First-principles data

According to r2SCAN, NaLiSn2Br6 (R3) has a θD from elastic constants of 109.3 K.
According to HSE06, CsRbAgSb (Ama2) (-1.5% biaxial strain parallel to (001)) has a calculated band gap of 1.87 eV.
At the PET-OMAD-S (machine-learned potential) level, CdZn5O6 (C222) shows an orientation-averaged phonon thermal conductivity at 300 K of 15.40 W/(m·K) and an isotropic average of the lattice thermal conductivity tensor at 300 K in the absence of isotopic disorder of 16.31 W/(m·K).
According to HSE06, AgSeO3 (P2_1/m) (+3% biaxial strain parallel to (001)) has a length of lattice vector a of 5.582 Å, a b-axis length of 7.225 Å, a unit cell dimension c of 6.728 Å, a D_calc of 5.885 g/cc, a mean nearest-neighbour distance of 1.845 Å and a d_min(O–first shell) of 1.636 Å.
At the r2SCAN level, Li4IClBr2 (I-4) shows a static dielectric constant κ of 4.8.
According to r2SCAN, MnRuAs4 (P2/m) (remark: doubtful) has an enthalpy of formation of -0.34 eV/atom.
At the r2SCAN level, GaBNAs (P3m1) shows a D_calc of 5.521 g/cc, a mean nearest-neighbour distance of 1.803 Å and a mean bond length at the As site for 3-fold coordination of 2.058 Å.
According to PBEsol, CaGa2SiN4 (I-42m) has an electron band mass of 0.23 m_e.